Simulation summary

DFT-r2SCAN predicts that the (110) surface of rock-salt LiCl (Fm-3m) (14.3 Å film) has an ionization potential (IP) of 7.0 eV.